## clean Co(0001), surface Co atom (bonded to H and 9 Co; level with the adsorbate-free surface's top heavy atom; one of 2 alike) beside the adsorbed product of the step BH3 → BH2* + H*, adsorbate coverage of 1.19 per nm²
r2SCAN on r2SCAN+rVV10 geometries results
remark: the product may have lower forms
atoms-in-molecules (AIM) charge on Co in the ground state: 0.06 e
Bader charge of Co with the core hole (hole charge included): -0.06 e
on-site spin magnetic moment μ<sub>s</sub> of Co (ground state, no core hole): 1.82 Bohr magnetons
Co atomic spin moment (core-hole state): 0.48 Bohr magnetons